First-principles data

formula  symmetry  theory  remark  E_f [eV per atom]
Ta2Sn3Te10  P-3m1  r2SCAN+D3(BJ)  -  -0.19
ordered MgS0.125Se0.875  P3m1, trigonal  r2SCAN  -  -1.49
Ag1 Cu1 Ge1 Hg1 Se4  Aem2, orthorhombic  PBEsol  -  -0.17
Al4 Co2 Pt1  R-3m, rhombohedral  HSE06  -  -0.56
Br2 Cs1 I1  P63/mmc, hexagonal  PBEsol  -  -1.15
Sc3HfN4  Cmmm  optB88-vdW  doubtful: it includes the strain energy of another functional's geometry  -2.21
Zr3TiSe8  Cmmm  BEEF-vdW  -  -1.12
Hf1 Mo1 Nb1  P4/nmm, tetragonal  r2SCAN  -  -0.05
dehydroxylated pyrophyllite (Al2Si4O11)  -  LDA  doubtful: it includes the strain energy of another functional's geometry  -3.29
ordered Ga0.5Al0.5Te  P-6m2, hexagonal  PET-OMAD-S+D3(BJ) (machine-learned potential)  -  -0.24
Ti2WB2  P4/mbm  RPA@r2SCAN  doubtful: it includes the strain energy of another functional's geometry  -0.63
Br12 Pb3 Rb4 Sn1  I4/m, tetragonal  MACE-MPA-0+D3(BJ) (machine-learned potential)  -  -1.51
Ga1 S3 Sc3 Se3  R3, rhombohedral  LDA  doubtful: it includes the strain energy of another functional's geometry  -1.47
Ge1 Hf1 Si1 W1  P21/m, monoclinic  r2SCAN  -  -0.22
Ag5 Ta1  P-62m, hexagonal  BEEF-vdW  -  0.33
ordered Al2SiSe0.5S0.5  P1, triclinic  PBEsol  -  -0.26
Co1 Ge4 Ir2 Pd1  Pm, monoclinic  r2SCAN  doubtful: it includes the strain energy of another functional's geometry  -0.34
K2 N6 Ta1 Zr1  Fm-3m, cubic  RPA@r2SCAN  -  0.24
Rb2 S4 Sr1 Zn2  C2/m, monoclinic  LDA  -  -1.42
Ir1 Pd1  I41/amd, tetragonal  RPA@r2SCAN  -  0.10
Ba1 Ge1 Pt1  P213, cubic  WC  doubtful: it includes the strain energy of another functional's geometry  -0.91
Au3 Ta1  Pm-3m, cubic  PET-OMat-S (machine-learned potential)  -  0.25
Co1 Rb1 Se2  C2/c, monoclinic  r2SCAN  doubtful: it includes the strain energy of another functional's geometry  -0.72
Ag3 Cu3 In2 Sn2  Pm, monoclinic  r2SCAN  -  0.08